CuAl2 in I4/mcm, C-N pair (interstitial C and interstitial N), θ phase structure, 96-site supercell, 3.47 Å apart, sharing 1 host neighbour, C beside 5 Al, N beside 4 Al
functional: PBEsol on rescaled r2SCAN geometries
remark: not checked against measurements
binding energy (positive if they attract): 0.274 eV

La–Bi pair (neutral atoms, isolated), zero of energy at infinitely separated atoms, lowest electronic state obtained
functional: scalar-relativistic MP2
remark: not checked against measurements; lacks spin-orbit coupling, which matters here
interaction energy (2 Å apart): 8.041 eV
interaction energy (2.2 Å apart): 2.070 eV
interaction energy (2.4 Å apart): -1.155 eV
interaction energy (2.6 Å apart): -2.521 eV